Computed values

formula, space group, functional, average volume per atom [Å³ per atom]
Sc6Al2N, Fm-3m, r2SCAN meta-GGA, 19.4